Compound	Symmetry	System	Functional	Remark	Result	observed
RhPtCu2	P4/mmm	Ga substituting for Pt, 1 in 8	DFT (r2SCAN)	-	unit cell dimension a 3.815 Å; lattice parameter c 3.597 Å; mean dopant–neighbour distance over the 12 closest atoms 2.615 Å; per-atom volume change ΔV/V0 -0.311 %	-
YScAl4	F-43m	Mg substituting for Sc, 1 in 8	r²SCAN+SOC	-	substitutional energy 1.52 eV	-
Ba2NbO4	I4/mmm	(001) surface, 6.6 Å film	DFT (r2SCAN)	-	WF 2.31 eV	-
In2Ge2O7	Fd-3m	Ni substituting for In, 1 in 8	HISS	-	calculated energy gap between occupied and unoccupied states 0.726 eV; cell spin magnetic moment 3 μB; largest on-site spin moment 2.092 μB	-
trigonal Cs3ClBr2	#164	-	DFT-PBEsol	-	elastic constant C33 17.56 GPa; elastic constant C44 10.00 GPa; polycrystalline Poisson's ratio ν (Hill average) 0.304; longitudinal sound velocity vl (polycrystalline) 2.395 km s⁻¹; polycrystalline transverse sound velocity 1.271 km s⁻¹; θD from elastic constants 119.3 K	-
hexagonal Ru3Co(10-10) slab	#194	thickness t = 4.6 Å	vdW-DF3-opt1	-	E_surf 3.21 J m⁻²	-
rhombohedral YSc2In2N5	#160	nitrogen-site silicon (SiN) (next to 3 In and 3 Sc), x_Si = 20%	DFT (r2SCAN)	-	unit cell dimension a 3.316 Å; lattice parameter c 44.42 Å; mean dopant–neighbour distance over the 6 closest atoms 2.844 Å; per-atom volume change ΔV/V0 12.12 %	-
trigonal AgAl	#147	neutral missing aluminum atom (VAl), supercell of 36 atoms	DFT-PBEsol	-	density of states within about 0.4 eV of the Fermi energy 0.269 states/eV per atom	-
monoclinic La4PtAu2Pb	#8	-	DFT (r2SCAN)	-	V/N 28.7 Å^3/atom	-
Ti3NbS8	P-3m1	-	rev-vdW-DF2	-	density of states within about 0.4 eV of the Fermi energy 0.389 states/eV per atom; ΔH_mix relative to TiS2 (P-3m1) and NbS2 (P-3m1) 0.914 meV atom⁻¹	-
trigonal Pb3Se2Te(11-20) slab	#164	thickness t = 8.8 Å	DFT (LDA)	-	calculated direct gap Eg,dir 1.060 eV	-
Rh4Cu	R-3m	-	DFT-PBEsol	-	lowest zone-center optical phonon frequency (negative if imaginary) 78.75 cm^-1	-
cubic MgScCuZn(110) slab	#216	thickness t = 9.0 Å	DFT (r2SCAN)	-	WF 3.76 eV	-
Y2CF2	-	(11-20) film, thickness t ≈ 7 Å (ordered-cell indices), Bi substitution at the outermost Y sites	hybrid DFT (HSE06)	-	E_vac − E_CBM 2.58 eV	-
C14 TaV2	-	neutral missing vanadium atom (Va_V) (6-fold site), 36-atom cell, Ta-rich growth conditions	DFT-PBEsol	-	defect formation energy 2.58 eV	-
orthorhombic Au3Sb2(010) slab	#72	thickness t = 11.3 Å	PET-OMAD-S (machine-learned potential)	-	E_surf 0.42 J m⁻²	-
monoclinic Co3Pd3HfGe4	#6	-	AM05	doubtful: it includes the strain energy of another functional's geometry	formation energy per atom -0.44 eV atom⁻¹	-
cubic BaSrScTiO6	#216	-	DFT (r2SCAN)	-	θD from elastic constants 576.8 K	-
cubic Laves phase TaCr2	-	-	PBEsol+DMFT	-	largest long-lived d-shell local moment in the paramagnetic state 0.200 μB; largest equal-time local magnetic moment of any d shell 1.972 μB	-
tetragonal CrMn2Si(110) slab	#123	thickness t = 5.9 Å	DFT-PBEsol	doubtful	magnetic moment 0.34 μB/atom	-
chalcopyrite ZnSiAs2	I-42d	Ge substituting for Zn, 10% Ge	hybrid DFT (HSE06)	-	calculated maximum gap around the Fermi energy 0.993 eV; calculated energy gap between occupied and unoccupied states 0.407 eV	undoped ZnSiAs2 (chalcopyrite, I-42d): band gap = 1.7 eV (298 K)
Nb4Pt5Sn5	I-4	neutral Pt vacancy (8-fold site), 28-atom cell	DFT (r2SCAN)	-	mean radial displacement of the defect's first coordination shell (positive outward) -0.118 Å; largest host-atom relaxation distance 0.148 Å	-
AgCu2Al	P4mm	(110) surface, 4.3 Å film	SevenNet-0 (machine-learned potential)	doubtful: the cells may differ in a second way, such as a distortion that only some of them made, so their differences needn't come from the stated change	E_surf 0.94 J m⁻²	-
alpha-cristobalite GeO2	P41212	Cu substituting for Ge, 1 in 8	DFT-PBEsol	-	cell spin magnetic moment 3 μB; largest on-site spin moment 1.031 μB	-
tetragonal CaZn4Al2	#139	-	DFT (r2SCAN)	-	density of states within about 0.4 eV of the Fermi energy 0.370 states/eV per atom	-
monoclinic VSn3SSe7	#6	-	rVV10	-	density of states within about 0.4 eV of the Fermi energy 0.382 states/eV per atom; spin polarization P close to the Fermi level 26.76 %; largest on-site spin moment 0.694 μB	-
monoclinic K3NbO2SeS	#8	-	hybrid DFT (HSE06)	-	G_VRH 8.63 GPa; VRH Young's modulus 21.73 GPa; polycrystalline Poisson's ratio ν (Hill average) 0.259; longitudinal sound velocity vl (polycrystalline) 3.243 km s⁻¹; polycrystalline transverse sound velocity 1.850 km s⁻¹; θD from elastic constants 199.1 K	-
tetragonal ordered Hf0.5Ti0.5MoWO9	#107	-	hybrid DFT (HSE06)	-	calculated electronic band gap 0.00 eV	-
tetragonal Pt2Ni3Al5(110) slab	#123	thickness t = 6.3 Å	DFT (r2SCAN)	-	E_surf 1.46 J m⁻²	-
rhombohedral LiIrPb2O6	#146	-	hybrid DFT (HSE06)	-	density of states within about 0.4 eV of the Fermi energy 0.305 states/eV per atom	-
monoclinic LaGaSe2	#6	-	PET-MAD-S 1.6+D3(BJ) (machine-learned potential)	-	G_VRH 31.66 GPa; VRH Young's modulus 80.69 GPa; polycrystalline Poisson's ratio ν (Hill average) 0.274	-
Sc5SiS4	I4/m	-	DFT (LDA)	doubtful: it includes the strain energy of another functional's geometry	formation energy per atom -1.93 eV atom⁻¹	-